Computed values

Calculations on corundum-type In₂O₃ ((0001)-plane biaxial strain: +2%) with PET-OMAD-S (machine-learned potential) yield a wavenumber of the lowest-lying optical phonon at the Brillouin zone centre (negative if imaginary) of 121.4 cm^-1.
Calculations on hcp Al (+1% equibiaxial strain in (0001), other strain components zero) with GGA-PBE yield a wavenumber of the lowest-lying optical phonon at the Brillouin zone centre (negative if imaginary) of 132.3 cm^-1.
With MACE-MPA-0 (machine-learned potential), we obtain for tetragonal Pt₄AgCuIn₂ (P4/mmm) a wavenumber of the lowest-lying optical phonon at the Brillouin zone centre (negative if imaginary) of 62.55 cm^-1.
Calculations on CoNiAl2 (P4/mmm) with MEAM (force field) (remark: doubtful: it relaxed to a cell whose proportions differ from the given one's by over 8%) yield a wavenumber of the lowest-lying optical phonon at the Brillouin zone centre (negative if imaginary) of 145.2 cm^-1.
Calculations on tetragonal CrZrCN (P4/mmm) with MACE-MPA-0 (machine-learned potential) yield a wavenumber of the lowest-lying optical phonon at the Brillouin zone centre (negative if imaginary) of 173.4 cm^-1.
With PET-OMat-S+D3(BJ) (machine-learned potential), we obtain for orthorhombic RbYOTe (Pmm2) a wavenumber of the lowest-lying optical phonon at the Brillouin zone centre (negative if imaginary) of 55.97 cm^-1.
Calculations on rhombohedral Ba₂LaSbO₆ (R-3) ((0001)-plane biaxial strain: -1%) with r²SCAN yield a wavenumber of the lowest-lying optical phonon at the Brillouin zone centre (negative if imaginary) of -29.90 cm^-1.
Calculations on 4H-Ag with GFN1-xTB (tight binding) yield a wavenumber of the lowest-lying optical phonon at the Brillouin zone centre (negative if imaginary) of 47.01 cm^-1.
With MACE-MPA-0 (machine-learned potential), we obtain for hexagonal Hf₄Al₃C₆ (P6₃/mmc) a wavenumber of the lowest-lying optical phonon at the Brillouin zone centre (negative if imaginary) of 31.59 cm^-1.
Calculations on orthorhombic Na₂FeO₄ (Cmcm) with PET-OMat-S (machine-learned potential) yield a wavenumber of the lowest-lying optical phonon at the Brillouin zone centre (negative if imaginary) of 45.37 cm^-1.
With GGA-PBE, we obtain for trigonal Ba₂SrO₃ (P-3m1) (pressure: 2 GPa) a wavenumber of the lowest-lying optical phonon at the Brillouin zone centre (negative if imaginary) of 59.82 cm^-1 and a direction-averaged optical dielectric constant of 4.168.
Calculations on cubic HfTe₂ (Fd-3m) with r²SCAN yield a wavenumber of the lowest-lying optical phonon at the Brillouin zone centre (negative if imaginary) of 49.47 cm^-1.